{"formula": "surface reaction C2H5_ads → CH3CH_ads + H_ads on single-crystal Mo(321)", "xc": "harmonic transition-state theory on optB88-vdW//rev-vdW-DF2", "remark": "the same calculation in rev-vdW-DF2 missed its lab check on barriers", "log₁₀ of the forward rate constant kf (s⁻¹) at 200 °C": 4.4, "log₁₀ of the forward rate constant kf (s⁻¹) at 300 °C": 5.9, "log₁₀ of the forward rate constant kf (s⁻¹) at 400 °C": 6.9, "log10 of the reverse rate constant in s⁻¹ at 300 °C, per site at unit coverages": 4.9}
{"formula": "CH3CCHN(CH3)CH3* → CH3CCN(CH3)CH3* + H* on Al/Ni-terminated NiAl(110)", "xc": "harmonic transition-state theory on optB88-vdW//rev-vdW-DF2", "remark": "the same calculation in rev-vdW-DF2 missed its lab check on barriers", "log₁₀ of the forward rate constant kf (s⁻¹) at 200 °C": 6.4, "log₁₀ of the forward rate constant kf (s⁻¹) at 300 °C": 7.6, "log₁₀ of the forward rate constant kf (s⁻¹) at 400 °C": 8.5, "log10 of the reverse rate constant in s⁻¹ at 300 °C, per site at unit coverages": 6.7}
{"formula": "HCOOH(ads) → HCOO(ads) + H(ads) on Ru(0001) at a CO precoverage of 9.8 nm⁻²", "case": "surface cell area 1.02 nm²", "xc": "harmonic transition-state theory on rev-vdW-DF2", "remark": "this method missed its lab check on clean surfaces' barriers", "log₁₀ of the forward rate constant kf (s⁻¹) at 200 °C": 6.2, "log₁₀ of the forward rate constant kf (s⁻¹) at 300 °C": 7.3, "log₁₀ of the forward rate constant kf (s⁻¹) at 400 °C": 8.1, "log10 of the reverse rate constant in s⁻¹ at 300 °C, per site at unit coverages": 3.4}
{"formula": "elementary step SiH2F2* → SiH2F* + F* on Si-terminated MoSi2(10-11) (hexagonal phase)", "xc": "harmonic transition-state theory on rev-vdW-DF2", "remark": "this method missed its lab check on barriers", "log₁₀ of the forward rate constant kf (s⁻¹) at 200 °C": 2.9, "log₁₀ of the forward rate constant kf (s⁻¹) at 300 °C": 4.3, "log₁₀ of the forward rate constant kf (s⁻¹) at 400 °C": 5.3, "log10 of the reaction probability per gas-surface collision at 300 °C": -8.8}
{"formula": "the reaction cyclo[CH(SiI3)CHCHCHCH]* → cyclo[CH(SiI2)CHCHCHCH]* + I* on Si-terminated CoSi2(111)", "xc": "harmonic transition-state theory on optB88-vdW//rev-vdW-DF2", "remark": "the same calculation in rev-vdW-DF2 missed its lab check on barriers", "log₁₀ of the forward rate constant kf (s⁻¹) at 200 °C": 6.3, "log₁₀ of the forward rate constant kf (s⁻¹) at 300 °C": 7.6, "log₁₀ of the forward rate constant kf (s⁻¹) at 400 °C": 8.5, "log10 of the reverse rate constant in s⁻¹ at 300 °C, per site at unit coverages": -0.7, "log10 of the reaction probability per gas-surface collision at 300 °C": -1.9}
{"formula": "dissociation of adsorbed COH into CO* and H* on Al-terminated Al3Ta(110)", "xc": "harmonic transition-state theory on rev-vdW-DF2", "remark": "this method missed its lab check on barriers", "log₁₀ of the forward rate constant kf (s⁻¹) at 200 °C": 6.4, "log₁₀ of the forward rate constant kf (s⁻¹) at 300 °C": 7.6, "log₁₀ of the forward rate constant kf (s⁻¹) at 400 °C": 8.4}
{"formula": "the reaction Sc(C2H5)Cp2* → ScCp2* + C2H5* on Al/Sc-terminated Al3Sc(111)", "xc": "harmonic transition-state theory on r2SCAN+rVV10//rev-vdW-DF2", "remark": "the same calculation in rev-vdW-DF2 missed its lab check on barriers; the saddle has no imaginary mode on a rigid slab", "log₁₀ of the forward rate constant kf (s⁻¹) at 200 °C": 12.7, "log₁₀ of the forward rate constant kf (s⁻¹) at 300 °C": 12.7, "log₁₀ of the forward rate constant kf (s⁻¹) at 400 °C": 12.7, "log10 of the reverse rate constant in s⁻¹ at 300 °C, per site at unit coverages": 7.5}
{"formula": "reaction Rh(EtCp)(chd)* + O* → Rh(cyclo[C(CHCH3)CHCHCHCH])(chd)* + OH* on Rh(211)", "case": "chd: 1,3-cyclohexadiene", "xc": "harmonic transition-state theory on RPBE//rev-vdW-DF2", "log10 of the forward rate constant in s⁻¹ at 200 °C, per site at unit coverages": -8.2, "log10 of the forward rate constant in s⁻¹ at 300 °C, per site at unit coverages": -4.4, "log10 of the forward rate constant in s⁻¹ at 400 °C, per site at unit coverages": -1.7, "log10 of the reverse rate constant in s⁻¹ at 300 °C, per site at unit coverages": -15.9}
{"formula": "the reaction SiN* → N* + Si* on Co/Si-terminated CoSi(100)", "xc": "harmonic transition-state theory on r2SCAN+rVV10//rev-vdW-DF2", "remark": "the same calculation in rev-vdW-DF2 missed its lab check on barriers; the saddle has no imaginary mode on a rigid slab; the slab's lower magnetic state isn't used", "log₁₀ of the forward rate constant kf (s⁻¹) at 200 °C": 2.6, "log₁₀ of the forward rate constant kf (s⁻¹) at 300 °C": 4.4, "log₁₀ of the forward rate constant kf (s⁻¹) at 400 °C": 5.6}
{"formula": "Ti(NH3)I4* → Ti(NH3)I3* + I* on N/Ti-terminated TiN(100)", "xc": "harmonic transition-state theory on optB88-vdW//rev-vdW-DF2", "remark": "the same calculation in rev-vdW-DF2 missed its lab check on barriers", "log₁₀ of the forward rate constant kf (s⁻¹) at 200 °C": 7.2, "log₁₀ of the forward rate constant kf (s⁻¹) at 300 °C": 8.1, "log₁₀ of the forward rate constant kf (s⁻¹) at 400 °C": 8.7, "log10 of the reverse rate constant in s⁻¹ at 300 °C, per site at unit coverages": 9.8}
{"formula": "reaction Ni(tmeda)Cl* → Ni(tmeda)* + Cl* on Ni/Si-terminated NiSi(111)", "case": "tmeda: tetramethylethylenediamine", "xc": "harmonic transition-state theory on optB88-vdW//rev-vdW-DF2", "remark": "the same calculation in rev-vdW-DF2 missed its lab check on barriers; no saddle, as the path falls straight to the products", "log₁₀ of the forward rate constant kf (s⁻¹) at 200 °C": 12.8, "log₁₀ of the forward rate constant kf (s⁻¹) at 300 °C": 12.8, "log₁₀ of the forward rate constant kf (s⁻¹) at 400 °C": 12.8, "log10 of the reverse rate constant in s⁻¹ at 300 °C, per site at unit coverages": 5.4}
{"formula": "the reaction CH3I* → CH3* + I* on Ni-terminated δ-Ni2Si(100) (axes b < a < c)", "xc": "harmonic transition-state theory on rev-vdW-DF2", "remark": "this method missed its lab check on barriers", "log₁₀ of the forward rate constant kf (s⁻¹) at 200 °C": 7.7, "log₁₀ of the forward rate constant kf (s⁻¹) at 300 °C": 8.6, "log₁₀ of the forward rate constant kf (s⁻¹) at 400 °C": 9.2, "log10 of the reverse rate constant in s⁻¹ at 300 °C, per site at unit coverages": -1.6, "log10 of the reaction probability per gas-surface collision at 300 °C": 0.0}
{"formula": "reaction PH* → H* + P* on Mo/N-terminated β-Mo2N(001)", "xc": "harmonic transition-state theory on optB88-vdW//rev-vdW-DF2", "remark": "the same calculation in rev-vdW-DF2 missed its lab check on barriers; the program warned about an electronic state; the saddle is mainly another motion than the bond's breaking", "log₁₀ of the forward rate constant kf (s⁻¹) at 200 °C": 10.1, "log₁₀ of the forward rate constant kf (s⁻¹) at 300 °C": 10.6, "log₁₀ of the forward rate constant kf (s⁻¹) at 400 °C": 11.0}
{"formula": "HCO(ads) → CO(ads) + H(ads) on Si-terminated tetragonal WSi2(112)", "xc": "harmonic transition-state theory on r2SCAN+rVV10//rev-vdW-DF2", "remark": "the same calculation in rev-vdW-DF2 missed its lab check on barriers", "log₁₀ of the forward rate constant kf (s⁻¹) at 200 °C": 2.2, "log₁₀ of the forward rate constant kf (s⁻¹) at 300 °C": 4.4, "log₁₀ of the forward rate constant kf (s⁻¹) at 400 °C": 6.0, "log10 of the reverse rate constant in s⁻¹ at 300 °C, per site at unit coverages": 4.2}
{"formula": "the reaction CH3CH2OH* + O* → CH3CH2O* + OH* on W(110)", "xc": "harmonic transition-state theory on RPBE//rev-vdW-DF2", "remark": "a lower minimum lies just before the saddle", "log10 of the forward rate constant in s⁻¹ at 200 °C, per site at unit coverages": 8.3, "log10 of the forward rate constant in s⁻¹ at 300 °C, per site at unit coverages": 9.0, "log10 of the forward rate constant in s⁻¹ at 400 °C, per site at unit coverages": 9.5}
{"formula": "the reaction CH2NH* → CHNH* + H* on Si-terminated Mo3Si(110)", "xc": "harmonic transition-state theory on optB88-vdW//rev-vdW-DF2", "remark": "the same calculation in rev-vdW-DF2 missed its lab check on barriers", "log₁₀ of the forward rate constant kf (s⁻¹) at 200 °C": 5.7, "log₁₀ of the forward rate constant kf (s⁻¹) at 300 °C": 7.0, "log₁₀ of the forward rate constant kf (s⁻¹) at 400 °C": 8.0, "log10 of the reverse rate constant in s⁻¹ at 300 °C, per site at unit coverages": 10.7, "log10 of the reaction probability per gas-surface collision at 300 °C": 0.0}
{"formula": "the reaction SiF2CH3* → SiFCH3* + F* on Si-terminated MnP-type RhSi(011) (axes b < a < c)", "xc": "harmonic transition-state theory on optB88-vdW//rev-vdW-DF2", "remark": "the same calculation in rev-vdW-DF2 missed its lab check on barriers; the saddle has no imaginary mode on a rigid slab", "log₁₀ of the forward rate constant kf (s⁻¹) at 200 °C": 11.7, "log₁₀ of the forward rate constant kf (s⁻¹) at 300 °C": 11.8, "log₁₀ of the forward rate constant kf (s⁻¹) at 400 °C": 11.8, "log10 of the reverse rate constant in s⁻¹ at 300 °C, per site at unit coverages": 7.7}
{"formula": "CH3CHCH* → CH3CCH* + H* on Al/Co-terminated CoAl(110)", "xc": "harmonic transition-state theory on RPBE//rev-vdW-DF2", "log₁₀ of the forward rate constant kf (s⁻¹) at 200 °C": 6.9, "log₁₀ of the forward rate constant kf (s⁻¹) at 300 °C": 8.0, "log₁₀ of the forward rate constant kf (s⁻¹) at 400 °C": 8.7, "log10 of the reverse rate constant in s⁻¹ at 300 °C, per site at unit coverages": 1.4}
{"formula": "CH3OH* → CH2OH* + H* on Al/Ir-terminated IrAl(110)", "xc": "harmonic transition-state theory on rev-vdW-DF2", "remark": "this method missed its lab check on barriers", "log₁₀ of the forward rate constant kf (s⁻¹) at 200 °C": 4.4, "log₁₀ of the forward rate constant kf (s⁻¹) at 300 °C": 5.7, "log₁₀ of the forward rate constant kf (s⁻¹) at 400 °C": 6.6, "log10 of the reverse rate constant in s⁻¹ at 300 °C, per site at unit coverages": 2.6, "log10 of the reaction probability per gas-surface collision at 300 °C": -4.1}
{"formula": "the reaction Ta((CH3)3CN)(N(CH3)2)3(NH3)* → Ta((CH3)3CN)(N(CH3)2)3* + NH3* on N-terminated ε-TaN(10-11)", "xc": "harmonic transition-state theory on rev-vdW-DF2", "remark": "this method missed its lab check on barriers", "log₁₀ of the forward rate constant kf (s⁻¹) at 200 °C": 10.4, "log₁₀ of the forward rate constant kf (s⁻¹) at 300 °C": 11.0, "log₁₀ of the forward rate constant kf (s⁻¹) at 400 °C": 11.4, "log10 of the reverse rate constant in s⁻¹ at 300 °C, per site at unit coverages": -4.0}
{"formula": "surface reaction CHNH_ads → HCN_ads + H_ads on single-crystal Ir(111)", "xc": "harmonic transition-state theory on r2SCAN+rVV10//rev-vdW-DF2", "remark": "the same calculation in rev-vdW-DF2 missed its lab check on barriers", "log₁₀ of the forward rate constant kf (s⁻¹) at 200 °C": 0.2, "log₁₀ of the forward rate constant kf (s⁻¹) at 300 °C": 2.5, "log₁₀ of the forward rate constant kf (s⁻¹) at 400 °C": 4.1, "log10 of the reverse rate constant in s⁻¹ at 300 °C, per site at unit coverages": 4.6}
{"formula": "SiHCH3(ads) → CH3(ads) + SiH(ads) on Cu(111)", "xc": "harmonic transition-state theory on r2SCAN+rVV10//rev-vdW-DF2", "remark": "the same calculation in rev-vdW-DF2 missed its lab check on barriers", "log₁₀ of the forward rate constant kf (s⁻¹) at 200 °C": -0.3, "log₁₀ of the forward rate constant kf (s⁻¹) at 300 °C": 2.0, "log₁₀ of the forward rate constant kf (s⁻¹) at 400 °C": 3.6, "log10 of the reverse rate constant in s⁻¹ at 300 °C, per site at unit coverages": 8.5}
{"formula": "the reaction Al(CH3)I* → AlI* + CH3* on Al-terminated Al3Ti(110)", "xc": "harmonic transition-state theory on RPBE//rev-vdW-DF2", "log₁₀ of the forward rate constant kf (s⁻¹) at 200 °C": 7.5, "log₁₀ of the forward rate constant kf (s⁻¹) at 300 °C": 8.3, "log₁₀ of the forward rate constant kf (s⁻¹) at 400 °C": 8.9, "log10 of the reverse rate constant in s⁻¹ at 300 °C, per site at unit coverages": 11.2}
{"formula": "scission of Al(CH3)2Cl* into Al(CH3)2* and Cl* on γ-TiAl(110) terminated by Al", "xc": "harmonic transition-state theory on r2SCAN+rVV10//rev-vdW-DF2", "remark": "the same calculation in rev-vdW-DF2 missed its lab check on barriers; the slab's lower magnetic state isn't used", "log₁₀ of the forward rate constant kf (s⁻¹) at 200 °C": 9.0, "log₁₀ of the forward rate constant kf (s⁻¹) at 300 °C": 10.0, "log₁₀ of the forward rate constant kf (s⁻¹) at 400 °C": 10.8, "log10 of the reaction probability per gas-surface collision at 300 °C": 0.0}